A Ga atom (bonded to 4 O at 1.84 to 1.87 Å) in low-density a-InGaZnO₄ model with ρ = 5.53 g·cm⁻³ (quenched sample no. 2, free of defects) was studied in HSE06 on r2SCAN geometries (remark: such values missed their lab check; a learned potential made the glass), where its ⁷¹Ga quadrupolar coupling constant C_Q equals -10.5 MHz. Within r²SCAN, a Ga atom (bonded to 4 O; 3.89 Å from the defect) at an O vacancy (charge +2; the missing O was bonded to 3 Ga; nearest metals Ga at 2.3 Å, Ga at 2.4 Å, Ga at 2.7 Å, Ga at 3.0 Å and Ga at 3.3 Å) in Ga₂O₃ in the amorphous phase (remark: such values missed their lab check; a learned potential made the glass) is found to have a ⁷¹Ga quadrupolar coupling constant C_Q of 10.8 MHz and an asymmetry parameter of the nuclear quadrupole interaction of 0.78.